{"compound": "a-SiO2 surface with OH coverage of 4.1 nm⁻²", "system": "etch step (*O)SiF3 + H2O(g) + H2O(g) → *OH + H2O(g) + SiF3(OH)(g) (H2O breaking the last Si-O back bond, with a second H2O as the proton's relay; once the site has reacted with 2 HF), at the Si that starts bonded to F at 1.56, F at 1.57, F at 1.57 and O at 1.60 Å, whose 1.60 Å bond breaks, 1.45 nm² cell", "method": "HSE06-D3(BJ)//r2SCAN+rVV10 with a CCSD(T) cluster correction", "remark": "not checked against measurements; one patch of a glass that a learned potential made; one site of one small amorphous model; the surface is metastable, as it has a lower form", "co-adsorption energy of the two reactant molecules (negative if bound) [eV]": -1.09, "E(separated products) − E(separated reactants) [eV]": 0.19, "reaction energy from separated reactants to adsorbed products [eV]": -0.65, "product desorption energy (total for both gas molecules) [eV]": 0.84}
{"compound": "hydrogen-terminated silicon (110) with one Si-H bond per top-layer atom", "system": "etch step (*Si)(*SiH)2SiF + HF(g) + HF(g) → (*SiH)2SiF2 + *SiH + HF(g) (HF breaking the Si-Si back bond, with a second HF as the proton's relay), 1.25 nm² cell", "method": "HSE06-D3(BJ)//r2SCAN+rVV10 with a ωB97M-V cluster correction", "remark": "not checked against measurements", "co-adsorption energy of the two reactant molecules (negative if bound) [eV]": -0.64, "E(separated products) − E(separated reactants) [eV]": -1.02, "reaction energy from separated reactants to adsorbed products [eV]": -1.24, "desorption energy of the gas-phase product [eV]": 0.22}
{"compound": "rutile TiO2(110) slab chlorinated to 2.6 terminal Cl and 2.6 bridging Cl per square nanometer", "system": "etch step *TiCl + *O + HF(g) + HF(g) → *TiCl-F + *O-H + HF(g) (HF splitting its H-F bond over TiCl and O, with a second HF as the proton's relay), 1.15 nm² cell", "method": "rev-vdW-DF2//r2SCAN+rVV10", "remark": "not checked against measurements; includes the strain of a crowded layer; sensitive to the slab's thickness", "co-adsorption energy of both molecules before reaction (negative if bound) [eV]": -1.19}
{"compound": "amorphous Si3N4 with 4.3 NH2 and 4.3 NH per nm²", "system": "etch step (*N)3Si(NH2) + HF(g) + HF(g) → (*N)2SiF(NH2) + *NH + HF(g) (HF breaking the Si-N back bond, with a second HF as the proton's relay), at a site where one Si atom starts bonded to N at 1.73, N at 1.73, N at 1.79, N at 1.79 Å, 1.16 nm² cell", "method": "ωB97M-V//r2SCAN+rVV10", "remark": "not checked against measurements; one patch of a glass that a learned potential made; one site of one small amorphous model; the surface is metastable, as it has a lower form", "co-adsorption energy of both molecules before reaction (negative if bound) [eV]": -1.52, "minimum ΔE_rxn over the sites sampled (separated reactants → separated products) [eV]": -2.08}
{"compound": "amorphous InGaZnO4 with 6.9 OH per nm²", "system": "etch step *Ga + *OH + HF(g) + H2O(g) → *Ga-F + H2O(g) + H2O(g) (HF turning OH into H2O, with H2O as the proton's relay, with its F going to Ga), 1.16 nm² cell", "method": "r2SCAN+rVV10", "remark": "not checked against measurements; one patch of a glass that a learned potential made; the surface is metastable, as it has a lower form", "co-adsorption energy of both molecules before reaction (negative if bound) [eV]": -1.73, "E_rxn, isolated reactants to isolated products [eV]": -0.34, "minimum ΔE_rxn over the sites sampled (separated reactants → separated products) [eV]": -0.39, "reaction energy from the separated reactants to the adsorbed products, before desorption [eV]": -1.86, "ΔE_des for both gaseous products [eV]": 1.52}
{"compound": "Si0.5Ge0.5(100)-(2×1) with one H per dimer atom", "system": "etch step (*Ge)2SiF2 + HF(g) + H2O(g) → (*Ge)SiF3 + *GeH + H2O(g) (HF breaking the Si-Ge back bond, with H2O as the proton's relay; once the site has reacted with 1 HF), at a site where one Si atom starts bonded to F at 1.60, F at 1.60, Ge at 2.37, Ge at 2.37 Å, 1.22 nm² cell", "method": "ωB97M-V//r2SCAN+rVV10", "remark": "not checked against measurements; one random arrangement of the alloy", "co-adsorption energy of both molecules before reaction (negative if bound) [eV]": -0.81, "E_rxn, isolated reactants to isolated products [eV]": -1.15, "reaction energy from the separated reactants to the adsorbed products, before desorption [eV]": -1.29, "product desorption energy [eV]": 0.14}
{"compound": "Ge(100)-(2×1), with one H on each dimer atom", "system": "etch step (*Ge)2(*GeH)GeH + HF(g) + H2O(g) → (*Ge)2GeHF + *GeH2 + H2O(g) (HF breaking the Ge-Ge dimer bond, with H2O as the proton's relay), 1.28 nm² cell", "method": "rev-vdW-DF2//r2SCAN+rVV10", "remark": "not checked against measurements", "co-adsorption energy of the two reactant molecules (negative if bound) [eV]": -0.70, "E(separated products) − E(separated reactants) [eV]": -0.28, "reaction energy from separated reactants to adsorbed products [eV]": -0.60, "desorption energy of the gas-phase product [eV]": 0.31}
{"compound": "GaAs(110), with one OH on each top Ga and one H on each top As", "system": "etch step *Ga + *AsH + HF(g) + HF(g) → *Ga-F + *AsH-H + HF(g) (HF splitting its H-F bond over Ga and AsH, with a second HF as the proton's relay), 1.35 nm² cell", "method": "RPBE//r2SCAN+rVV10", "remark": "not checked against measurements; the surface is metastable, as it has a lower form", "co-adsorption energy of both molecules before reaction (negative if bound) [eV]": -1.05, "E_rxn, isolated reactants to isolated products [eV]": 1.05, "reaction energy from the separated reactants to the adsorbed products, before desorption [eV]": 0.92}